r2SCAN with HSE06 band edges gives H at an interstitial site (H_i) in orthorhombic-II HfO2 (in the growth limit that most favours this defect) an E_f(q = +1, EF = E_VBM) of -1.04 eV, an E_f(q = 0, EF = E_VBM) of 3.50 eV and an E_f(q = -1, EF = E_VBM) of 6.67 eV.
DFT-r2SCAN predicts that a neutral Fe vacancy (V_Fe) in YFe2Si2 (space group I4/mmm) (Fe-rich conditions) has an unrelaxed E_form of 1.85 eV and a total magnetic moment change ΔM of -2.9 μB.
DFT-HSE06 gives the Mg–Ga complex (Mg_Al–Ga_Al) in 2H-AlN a defect magnetic moment μ in the q = 0 state of 1 μB and a defect magnetic moment μ in the q = -1 state of 0 μB.
r2SCAN with HSE06 band edges gives Ba vacancy in BaSr2AlO4F (space group I4/mcm) (in the growth that favours it most) an E_f(q = +2, EF = E_VBM) of 4.95 eV, an E_f(q = 0, EF = E_VBM) of 3.97 eV, an E_f(q = -1, EF = E_VBM) of 4.11 eV and an E_f(q = -2, EF = E_VBM) of 5.52 eV.